Simulation summary

| crystal | system | theory | remark | result |
|---|---|---|---|---|
| amorphous ternary oxide containing gallium and zinc in a mole ratio of 1 to 2 | Zn atom (bonded to 4 O; 3.46 Å from the defect) at interstitial H (charge +1; as a hydroxyl; nearest metals Zn at 2.3 Å, Zn at 2.4 Å, Ga at 2.5 Å, Zn at 2.5 Å and Zn at 2.5 Å) | LAK on r2SCAN geometries | such values missed their lab check; a learned potential made the glass | QCC C_Q for Zn-67 5.6 MHz |
| amorphous ternary oxide containing gallium and zinc in a mole ratio of 1 to 5 | Zn atom (bonded to 4 O at 1.92 to 2.07 Å) (the higher in coupling of 2 such), melt-quench model no. 5, without defects | r²SCAN | such values missed their lab check; a learned potential made the glass | QCC C_Q for Zn-67 32.0 MHz; ηQ 0.16 |
| amorphous In-Zn oxide (In:Zn = 1:5) | Zn atom (bonded to 4 O; 2.57 Å from the defect) at interstitial H (charge +1; as a hydroxyl; nearest metals Zn at 2.3 Å, Zn at 2.3 Å, Zn at 2.6 Å, Zn at 2.6 Å and Zn at 2.7 Å) | LAK on r2SCAN geometries | such values missed their lab check; a learned potential made the glass; the sign means little, as η is near 1 | QCC C_Q for Zn-67 23.0 MHz |
| a-InGaZnO (In:Ga:Zn = 5:1:6) | Zn atom (bonded to 4 O; 3.59 Å from the defect) at an O vacancy (charge 0; the missing O was bonded to 2 In and 2 Zn; nearest metals In at 1.7 Å, Zn at 1.7 Å, In at 2.4 Å, Zn at 2.7 Å and Zn at 3.1 Å) | HSE06 on r2SCAN geometries | such values missed their lab check; a learned potential made the glass | QCC C_Q for Zn-67 17.9 MHz |
| amorphous ternary oxide containing indium and zinc in a mole ratio of 1 to 3 | Zn atom (neighbours O at 1.83, 1.85 and 1.88 Å; nearest metal Zn at 2.79 Å; 2.27 Å from the defect) at an O vacancy (charge +2; the missing O was bonded to 2 In and 2 Zn; nearest metals Zn at 2.3 Å, Zn at 2.4 Å, In at 2.5 Å, In at 2.6 Å and Zn at 2.9 Å) | LAK on r2SCAN geometries | such values missed their lab check; a learned potential made the glass | QCC C_Q for Zn-67 64.1 MHz; ηQ 0.17 |
| amorphous ternary oxide containing indium and zinc in a mole ratio of 1 to 2 | Zn atom (bonded to 4 O; 3.27 Å from the defect) at interstitial H (charge -1; as a hydroxyl; nearest metals Zn at 2.2 Å, Zn at 2.2 Å, Zn at 2.6 Å, In at 2.7 Å and In at 2.9 Å) | r²SCAN | such values missed their lab check; a learned potential made the glass; it may ionize in a larger cell; metals trap two of the electrons, and in HSE06 such forms are almost never as stable as charge +1 | QCC C_Q for Zn-67 17.1 MHz; ηQ 0.56 |
| a-InGaZnO (In:Ga:Zn = 1:1:2) | Zn atom (bonded to 5 O; 3.57 Å from the defect) at an O vacancy (charge +2; the missing O was bonded to 2 In and 2 Zn; nearest metals Zn at 1.8 Å, In at 2.3 Å, In at 2.3 Å, Zn at 2.8 Å and Ga at 3.3 Å) | r²SCAN | such values missed their lab check; a learned potential made the glass | QCC C_Q for Zn-67 24.1 MHz; ηQ 0.78 |
| a-InGaZnO (In:Ga:Zn = 1:3:6) | Zn atom (bonded to 4 O; to 5 O without the defect; 2.49 Å from the defect) at an O vacancy holding two H (charge +2; as one H on metal and a hydroxyl; the missing O was bonded to 3 In and 1 Zn; nearest metals In at 2.2 Å, In at 2.4 Å, Zn at 2.5 Å, In at 3.1 Å and In at 3.2 Å) | r²SCAN | such values missed their lab check; a learned potential made the glass | QCC C_Q for Zn-67 21.5 MHz; ηQ 0.76 |
| a-InGaZnO (In:Ga:Zn = 2:1:1) | Zn atom (bonded to 4 O; 3.98 Å from the defect) at an O vacancy with one H 2.9 Å away (charge -1; as H on metal; the missing O was bonded to 2 In, 1 Ga and 1 Zn; the metals nearest to the vacant site are Ga at 1.6 Å, In at 1.9 Å, Zn at 2.3 Å, In at 2.3 Å and Zn at 3.0 Å) | r²SCAN | such values missed their lab check; a learned potential made the glass; it may ionize in a larger cell; metals trap two of the electrons, and in HSE06 such forms are almost never as stable as charge +1; the sign means little, as η is near 1 | QCC C_Q for Zn-67 -12.5 MHz; ηQ 0.95 |
| amorphous ternary oxide containing gallium and zinc in a mole ratio of 1 to 1 | Zn atom (bonded to 4 O at 1.88 to 2.11 Å), melt-quench model no. 5, without defects | r²SCAN | such values missed their lab check; a learned potential made the glass | QCC C_Q for Zn-67 22.1 MHz; ηQ 0.75 |
| amorphous In-Ga-Zn oxide (In:Ga:Zn = 5:1:3) | Zn atom (bonded to 5 O; 3.87 Å from the defect) at an O vacancy holding one H (charge +1; as H on metal; the missing O was bonded to 2 In and 2 Zn; nearest metals Zn at 1.8 Å, In at 2.2 Å, In at 2.2 Å, Zn at 2.9 Å and Zn at 3.5 Å) | LAK on r2SCAN geometries | such values missed their lab check; a learned potential made the glass | QCC C_Q for Zn-67 17.9 MHz |
| a-InGaZnO (In:Ga:Zn = 2:1:3) | Zn atom (bonded to 4 O; 2.92 Å from the defect) at an O vacancy holding one H (charge +1; as H on metal; the missing O was bonded to 2 In, 1 Ga and 1 Zn; nearest metals Ga at 1.7 Å, In at 2.2 Å, In at 2.5 Å, Zn at 2.5 Å and Ga at 3.2 Å) | LAK on r2SCAN geometries | such values missed their lab check; a learned potential made the glass | QCC C_Q for Zn-67 -20.4 MHz |